| compound | system | functional | remark | result |
|---|---|---|---|---|
| amorphous ternary oxide containing indium and zinc in a mole ratio of 2 to 1 | In atom (bonded to 5 O; 2.84 Å from the defect) at an O vacancy (charge 0; the missing O was bonded to 3 In; nearest metals In at 1.7 Å, In at 1.8 Å, In at 2.8 Å, In at 3.3 Å and In at 3.7 Å) | HSE06 on r²SCAN geometries | such values missed their lab check, which had only other elements; a learned potential made the glass | quadrupole coupling C_Q of ¹¹⁵In 347 MHz |
| low-density a-InGaZnO4 (ρ = 5.24 g/cm³) | In atom (bonded to 5 O; 2.72 Å from the defect) at an O vacancy holding one H (charge -1; as H on metal; the missing O was bonded to 1 In, 1 Ga and 1 Zn; nearest metals In at 1.5 Å, Ga at 1.7 Å, Zn at 1.9 Å, Zn at 3.4 Å and Zn at 3.4 Å) | HSE06 on r²SCAN geometries | such values missed their lab check, which had only other elements; a learned potential made the glass; metals trap two of the electrons, and in HSE06 such forms are almost never as stable as charge +1 | quadrupole coupling C_Q of ¹¹⁵In -237 MHz |
| amorphous 2:1:2 indium-gallium-zinc oxide | In atom (neighbours O at 2.03, 2.05, 2.12, 2.23 and 2.43 Å; nearest metal Zn at 3.15 Å; 2.76 Å from the defect) at interstitial H (charge +1; as a hydroxyl; nearest metals Zn at 2.4 Å, Zn at 2.5 Å, In at 2.8 Å, Ga at 3.0 Å and In at 3.1 Å) | DFT-r2SCAN | such values missed their lab check, which had only other elements; a learned potential made the glass | quadrupole coupling C_Q of ¹¹⁵In -295 MHz; field-gradient asymmetry η 0.79 |
| amorphous In-Ga oxide (In:Ga = 1:1) | In atom (bonded to 5 O; 3.99 Å from the defect) at interstitial H (charge -1; as a hydroxyl; nearest metals Ga at 2.3 Å, In at 2.5 Å, In at 2.8 Å, In at 3.1 Å and In at 3.4 Å) | HSE06 on r²SCAN geometries | such values missed their lab check, which had only other elements; a learned potential made the glass; metals trap two of the electrons, and in HSE06 such forms are almost never as stable as charge +1; includes a lasting rearrangement of the glass | quadrupole coupling C_Q of ¹¹⁵In 187 MHz |
| amorphous 5:1:6 indium-gallium-zinc oxide | In atom (bonded to 5 O; to 6 O without the defect; 2.22 Å from the defect) at an O vacancy (charge 0; the missing O was bonded to 3 In; nearest metals In at 1.3 Å, In at 2.2 Å, In at 3.0 Å, Zn at 3.3 Å and In at 3.3 Å) | DFT-r2SCAN | such values missed their lab check, which had only other elements; a learned potential made the glass; includes a lasting rearrangement of the glass | quadrupole coupling C_Q of ¹¹⁵In -210 MHz; field-gradient asymmetry η 0.84 |
| amorphous In-Ga-Zn oxide (In:Ga:Zn = 2:2:1) | In atom (bonded to 6 O; 3.67 Å from the defect) at interstitial H (charge -1; as a hydroxyl; nearest metals Zn at 2.5 Å, In at 2.7 Å, In at 2.8 Å, Ga at 2.9 Å and Zn at 2.9 Å) | DFT-r2SCAN | such values missed their lab check, which had only other elements; a learned potential made the glass; it may ionize in a larger cell; metals trap two of the electrons, and in HSE06 such forms are almost never as stable as charge +1; includes a lasting rearrangement of the glass | quadrupole coupling C_Q of ¹¹⁵In -88 MHz; field-gradient asymmetry η 0.87 |
| amorphous ternary oxide containing indium and zinc in a mole ratio of 1 to 1 | In atom (with a share of the trapped electrons; neighbours O at 2.13, 2.18, 2.18 and 2.45 Å; nearest metal In at 2.80 Å; 5.24 Å from the defect) at interstitial H (charge -1; as a hydroxyl; nearest metals In at 2.6 Å, In at 2.6 Å, Zn at 2.7 Å, In at 2.7 Å and Zn at 2.7 Å) | HSE06 on r²SCAN geometries | such values missed their lab check, which had only other elements; a learned potential made the glass; the structure isn't a minimum in HSE06; it may ionize in a larger cell; metals trap two of the electrons, and in HSE06 such forms are almost never as stable as charge +1; includes a lasting rearrangement of the glass | quadrupole coupling C_Q of ¹¹⁵In -261 MHz; field-gradient asymmetry η 0.35 |
| amorphous 2:1:1 indium-gallium-zinc oxide | In atom (with a share of the trapped electrons; neighbours O at 2.16, 2.18, 2.19, 2.23 and 2.65 Å; nearest metal In at 2.83 Å; 5.0 Å from the defect) at interstitial H (charge -1; as a hydroxyl; nearest metals Zn at 2.3 Å, In at 2.6 Å, In at 2.7 Å, In at 3.0 Å and In at 3.0 Å) | DFT-r2SCAN | such values missed their lab check, which had only other elements; a learned potential made the glass; it may ionize in a larger cell; metals trap two of the electrons, and in HSE06 such forms are almost never as stable as charge +1; the sign means little, as η is near 1 | quadrupole coupling C_Q of ¹¹⁵In 216 MHz; field-gradient asymmetry η 0.86 |